First-principles data

- MgZn3O4 [Pm-3m]: WC volume 9.6 Å³/atom